DFT results

[r2SCAN] indium(III) arsenide in F-43m, No. 216, tensile axis ∥ [221], all other σij = 0: separation of the indium–arsenic neighbours most extended by the load at 0% applied tensile strain = 2.646 angstrom, separation of the indium–arsenic neighbours most extended by the load at 1% applied tensile strain = 2.656 angstrom, separation of the indium–arsenic neighbours most extended by the load at 2.5% applied tensile strain = 2.674 angstrom, separation of the indium–arsenic neighbours most extended by the load at 5% applied tensile strain = 2.705 angstrom, separation of the indium–arsenic neighbours most extended by the load at 7.5% applied tensile strain = 2.742 angstrom, separation of the indium–arsenic neighbours most extended by the load at 10% applied tensile strain = 2.782 angstrom